PBE+D3(BJ) run on Sb₂SeTe₂ (R3m, rhombohedral), sheet, 3 layers thick finished: cleavage energy = 0.52 J/m2